CuAl2 (I4/mcm, tetragonal), vacancy-mediated migration of yttrium, substituting for Al, as a complex with a vacant Al site / r2SCAN meta-GGA / magnetic moment of Y at the transition state: 0 μ_B / defect relaxation volume in the saddle-point configuration: 9.9 Å³ / closest Y-Cu contact in the saddle-point configuration: 2.87 angstrom / closest Y-Al contact in the saddle-point configuration: 2.92 angstrom
the gas-phase dissociation Ti(OMe)4(NHMe2) → Ti(OMe)4 + HNMe2 / ωB97M-V//ωB97X-D3(BJ) (remark: not checked against measurements) / BDE(0 K): 0.62 eV